DFT results

According to DFT-r2SCAN, the (101) surface of Zr5RuFe4 (space group No. 123) (12.4 Å slab) (remark: doubtful) has a surface energy σ of 2.2 J m⁻².